amorphous Si60C27N13 (ρ = 2.200 g/cm³) was studied in r2SCAN+rVV10 (remark: a learned potential made the glass), where its harmonic heat capacity (500 K) equals 0.957 J/(g K) and its harmonic heat capacity (600 K) equals 1.00 J/(g K).
amorphous As15Si10Te75 was studied in r2SCAN+rVV10 (remark: a learned potential made the glass; this method failed its lab check; its conductivities tend to be low), where its Allen-Feldman thermal conductivity (600 K) equals 0.122 W/(m K).
amorphous 35.1TiO2–17Ga2O3–24.6GeO2–23.4SiO2 (mol%) was studied in r2SCAN+rVV10 (remark: a learned potential made the glass), where its harmonic heat capacity (500 K) equals 0.712 J/(g K) and its harmonic heat capacity (600 K) equals 0.745 J/(g K).
Ni50B38Ta12 glass was studied in DFT-r2SCAN (remark: a learned potential made the glass), where its Kubo-Greenwood resistivity at 300 K equals 182 μΩ cm.
Within DFT-r2SCAN, amorphous Co69Hf17Fe14 (remark: a learned potential made the glass) is found to have a density of 10.300 g/cm³, a mean coordination of 12.535, a mean bond length of 2.629 Å and a formation energy of -0.050 eV/atom.
Within r2SCAN+rVV10, amorphous 78.1SiO2–17.7ZrO2–4.2B2O3 (mol%) (remark: a learned potential made the glass; the cells have voids) is found to have a harmonic heat capacity (100 K) of 0.246 J/(g K), a harmonic heat capacity (150 K) of 0.378 J/(g K), a harmonic heat capacity (200 K) of 0.488 J/(g K), a harmonic heat capacity (250 K) of 0.580 J/(g K), a harmonic heat capacity (300 K) of 0.656 J/(g K) and a harmonic heat capacity (400 K) of 0.772 J/(g K).
Within r2SCAN+rVV10, amorphous Hf0.59Zr0.41O1.021N0.653 (remark: a learned potential made the glass) is found to have an electronic dielectric constant of 5.80 and a static dielectric constant of 25.4.
amorphous Ge29As12Te59 was studied in r2SCAN with HSE06's shift (remark: a learned potential made the glass), where its refractive index at 1550 nm equals 4.235.